| compound | space group | functional | r2SCAN E_g w/ SOC [eV] |
|---|---|---|---|
| InAlSe2 | C2/c | r2SCAN + spin-orbit coupling | 0.37 |
| Cs3MgCd2Cl9 | P-3m1 | r2SCAN + spin-orbit coupling | 3.26 |